Computed values

| Compound | Symmetry | Theory | Remark | K/G | Longitudinal wave velocity [km/s] | Shear wave velocity [km/s] | Average sound speed v_avg [km/s] | Characteristic Debye temperature Θ [K] | κL,min [W/m-K] |
|---|---|---|---|---|---|---|---|---|---|
| Zr4Ag | C2/m | r²SCAN | metallic, and in good metals electrons carry most of the heat | 2.81 | 4.51 | 2.22 | 2.49 | 265 | 0.63 |